Calculated properties

| Compound | Space group | Case | Functional | Remark | Result |
|---|---|---|---|---|---|
| hexagonal Sr₂RuGa₃ | P6₃/mmc, No. 194 | - | PBEsol | - | formation energy -0.38 eV/atom |
| CuMoO4 | Cmcm | - | MGGAC | - | net magnetic moment 0.17 μB/atom |
| tetragonal TaNbWMo | P4mm, No. 99 | (110) slab, 6.8 Å film | r2SCAN+SOC | - | density of states within about 0.2 eV of the Fermi level 0.953 states/eV per atom |
| monoclinic Ca₂Pt₂In | C2/c, No. 15 | - | HISS | - | calculated band gap 0.00 eV |
| KNCO | R3m | (11-20) surface, 8.3 Å film | HSE06 | - | calculated smallest direct gap 5.559 eV |
| rhombohedral SnGeBi₂Te₅ | R3m, No. 160 | In substitutional on Sn, 1 in 4 | LDA+U | - | calculated gap between filled and empty levels 0.000 eV |
| cubic PtGe₂ | Fm-3m, No. 225 | (111) slab, 10.4 Å film | optB88-vdW | - | density of states within about 0.2 eV of the Fermi level 0.448 states/eV per atom |
| rhombohedral Hf₂GaN | R-3m, No. 166 | - | PET-MAD-S 1.6 (machine-learned potential) | - | lowest optical phonon at the zone centre (negative if imaginary) 106.6 cm⁻¹ |
| tetragonal BaSr₂PbO₅ | P-42m, No. 111 | - | r2SCAN | - | mean electron effective mass 0.41 m_e |
| NiAs-type PtSn | - | W substitutional on Pt, 1 in 16 | r2SCAN-L | - | density of states within about 0.4 eV of the Fermi level 0.414 states/eV per atom |
| cubic Ca₂NH | Fd-3m, No. 227 | neutral N vacancy, 32-atom cell, from the pure elements | LDA | doubtful: it includes the strain energy of another functional's geometry | formation energy 3.62 eV |
| tetragonal Ba₂RuZnN | P4/mmm, No. 123 | F substitutional on N, 1 in 6 | r2SCAN | - | substitution energy -2.46 eV |
| tetragonal Mg₄ZnSn₃ | P4/mmm, No. 123 | (110) slab, 11.3 Å film | HSE06 | doubtful: it includes the strain energy of another functional's geometry | surface energy 0.59 J/m2 |
| Zr₄CSb₂As | - | slab model of the (11-20) surface, about 7 Å thick, with P for the outermost Sb | r2SCAN | - | work function 3.72 eV |
| orthorhombic Pb₅S₃SeTe | Imm2, No. 44 | (100) slab, 4.3 Å film | LDA | doubtful: it includes the strain energy of another functional's geometry | surface energy 0.32 J/m2 |
| tetragonal Sr₂TiO₃F₂ | P4/nmm, No. 129 | (100) slab, 3.8 Å film | PBEsol | - | electron affinity 2.19 eV |